Computed values

r²SCAN+D3(BJ)-ATM gives a neutral Cu-on-Ag antisite in YAgCuIn (F-43m) (32-atom cell) a near-Fermi-level density of states (DOS, window half-width ≈ 0.4 eV) of 0.344 states/eV per atom. HSE06 gives the Ni4PtFeMn4 (110) surface (P4/m, no. 83) (d_slab = 4.7 Å) a net spin moment of 2.41 μB per atom.